Calculated properties

According to rev-vdW-DF2, CCHCH2CO/Ru(0001) has a net Bader charge on the adsorbate of -0.97 e, a work function change on adsorption (one adsorbate per 1.02 nm²) of -0.38 eV and a highest harmonic wavenumber of the adsorbate of 3054 cm-1.